{"formula": "MgO2", "sg": "R-3m, no. 166", "xc": "MACE-MPA-0 (machine-learned potential)", "energy difference ΔE with respect to the Pa-3 phase [meV atom⁻¹]": 39.47}
{"formula": "HfO2", "sg": "Pbcn, no. 60", "xc": "PBE", "remark": "doubtful: it includes the strain energy of another functional's geometry", "energy difference ΔE with respect to the Pa-3 phase [meV atom⁻¹]": -131.7}